{"formula": "a-TiO₂ (4.1 OH/nm²)", "case": "reaction O-[C3H9Si]* + TiCl4 → O-TiCl3* + [C3H9Si]Cl at a full inhibitor layer of (dimethylamino)trimethylsilane (bound by SiMe3(NMe2) + H* → SiC3H9* + C2H7N; 3.4 per nm²), less one molecule per cell,, at a gas pressure of 10 Pa, in a 1.46 nm² simulation cell", "xc": "transition-state theory on optB88-vdW//r2SCAN+rVV10", "remark": "not checked against measurements; one patch of a glass that a learned potential made; with estimated vibrations", "log10(r_net / s⁻¹) per site at 150 °C, competing reactions neglected": -4.4, "log10(r_net / s⁻¹) per site at 250 °C, competing reactions neglected": -3.7, "log10(r_net / s⁻¹) per site at 350 °C, competing reactions neglected": -3.3}
{"formula": "clean molybdenum (110) surface", "case": "reaction MoO2Cl2 → MoO2Cl* + Cl* at a full inhibitor layer of (dimethylamino)dimethyl(3,3,3-trifluoropropyl)silane (bound by SiMe2(C2H4CF3)(NMe2) → SiC7H15NF3* + ½ H2; 2.0 per nm²), at a gas pressure of 10 Pa, in a 1.54 nm² simulation cell", "xc": "transition-state theory on r2SCAN+rVV10", "remark": "not checked against measurements; an upper limit; other bonds change too; the adsorbed precursor is ionized, so this holds only at about one per cell; the inhibitors move aside, over an unknown barrier; with estimated vibrations", "log10(r_net / s⁻¹) per site at 250 °C, competing reactions neglected": 4.2, "log10(r_net / s⁻¹) per site at 400 °C, competing reactions neglected": 4.2, "log10(r_net / s⁻¹) per site at 550 °C, competing reactions neglected": 4.1}
{"formula": "bare Cu(110)", "case": "reaction MoCl5 → MoCl4* + Cl* at a full inhibitor layer of aniline (bound by aniline → C6H6N* + ½ H2; 3.7 per nm²), less one molecule per cell,, 1.08 nm² cell, gas at 10 Pa", "xc": "transition-state theory on optB88-vdW//r2SCAN+rVV10", "remark": "not checked against measurements; other bonds change too; the inhibitors move aside, over an unknown barrier; the product can fall back, so it assumes a further step that takes 1 s; with estimated vibrations", "log10(r_net / s⁻¹) per site at 250 °C, competing reactions neglected": -1.4, "log10(r_net / s⁻¹) per site at 400 °C, competing reactions neglected": -1.0, "log10(r_net / s⁻¹) per site at 550 °C, competing reactions neglected": -0.6}
{"formula": "clean tungsten (110) surface", "case": "reaction Ru(tmm)(CO)3 → C7H5O3Ru* + H* (by C-H scission; Ru(tmm)(CO)3 = tricarbonyl(trimethylenemethane)ruthenium) at a full inhibitor layer of butanethiol (bound by BuSH → C4H9S* + ½ H2; 6.1 per nm²), less one molecule per cell,, at a gas pressure of 10 Pa, in a 1.48 nm² simulation cell", "xc": "transition-state theory on rev-vdW-DF2//r2SCAN+rVV10", "remark": "not checked against measurements; assumes that the H is carried off; the reference layer relaxed to a lower form; with estimated vibrations", "log10(r_net / s⁻¹) per site at 150 °C, competing reactions neglected": -18.2, "log10(r_net / s⁻¹) per site at 250 °C, competing reactions neglected": -15.4, "log10(r_net / s⁻¹) per site at 350 °C, competing reactions neglected": -13.4}
{"formula": "amorphous HfO2 with 6.7 OH per nm²", "case": "reaction OctPO3H2* → OctPO3H2 at a full inhibitor layer of octylphosphonic acid (bound by OctPO3H2 + OH* → PC8H17O3* + H* + H2O; 5.0 per nm²), 1.19 nm² cell", "xc": "transition-state theory on HSE06-D3(BJ)//r2SCAN+rVV10", "remark": "r2SCAN+rVV10 missed its lab check on layers' densities and losses; from a constrained structure, not a true saddle; one patch of a glass that a learned potential made; the loss may only thin the layer; with estimated vibrations", "log10(r_net / s⁻¹) per site at 150 °C, competing reactions neglected": -5.1, "log10(r_net / s⁻¹) per site at 250 °C, competing reactions neglected": 0.4, "log10(r_net / s⁻¹) per site at 350 °C, competing reactions neglected": 4.0, "log10(r_net / s⁻¹) per site at 450 °C, competing reactions neglected": 6.7}
{"formula": "bare Ru(0001)", "case": "reaction [C6H15O3Si]* + HfCp2Me2 → Me* + [C6H15O3Si]Hf(C5H5)2Me* (HfCp2Me2 = bis(cyclopentadienyl)dimethylhafnium) at a full inhibitor layer of trimethoxy(propyl)silane (bound by Si(nPr)(OMe)3 → SiC6H15O3* + ½ H2; 1.9 per nm²), 1.57 nm² cell, gas at 10 Pa", "xc": "transition-state theory on optB88-vdW//r2SCAN+rVV10", "remark": "not checked against measurements; an unconfirmed saddle; the product can fall back, so it assumes a further step that takes 1 s; with estimated vibrations", "log10(r_net / s⁻¹) per site at 150 °C, competing reactions neglected": -9.7, "log10(r_net / s⁻¹) per site at 250 °C, competing reactions neglected": -10.6, "log10(r_net / s⁻¹) per site at 350 °C, competing reactions neglected": -11.2}
{"formula": "chlorine-functionalized SiO₂(101) in the α-cristobalite phase with 4.9 Cl per nm²", "case": "reaction MoCl5 → MoCl4(Cl)* + Cl* (in which the surface's Si-Cl bond parts, with what it took from the surface in brackets), at a gas pressure of 10 Pa, in a 1.63 nm² simulation cell", "xc": "transition-state theory on HSE06-D3(BJ)//r2SCAN+rVV10", "remark": "r2SCAN+rVV10 missed its lab check on sticking probabilities; the product can fall back, so it assumes a further step that takes 1 s", "log10(r_net / s⁻¹) per site at 150 °C, competing reactions neglected": -13.2, "log10(r_net / s⁻¹) per site at 250 °C, competing reactions neglected": -11.0, "log10(r_net / s⁻¹) per site at 350 °C, competing reactions neglected": -9.6, "log10(r_net / s⁻¹) per site at 450 °C, competing reactions neglected": -9.6}
{"formula": "disordered RuO2 layer on Ru(0001), with 3.8 OH per nm² (a model of ruthenium's native oxide)", "case": "reaction C6H6N* + H2O → aniline + OH* at a full inhibitor layer of aniline (bound by aniline + OH* → C6H6N* + H2O; 3.8 per nm²), 1.57 nm² cell, gas at 10 Pa", "xc": "transition-state theory on optB88-vdW//r2SCAN+rVV10", "remark": "r2SCAN+rVV10 missed its lab check on layers' densities and losses; a higher saddle may lie on the way; an upper limit; its electronic state is in doubt; one patch of a glass that a learned potential made", "log10(r_net / s⁻¹) per site at 150 °C, competing reactions neglected": -5.5, "log10(r_net / s⁻¹) per site at 250 °C, competing reactions neglected": -3.2, "log10(r_net / s⁻¹) per site at 350 °C, competing reactions neglected": -2.0, "log10(r_net / s⁻¹) per site at 450 °C, competing reactions neglected": -1.5}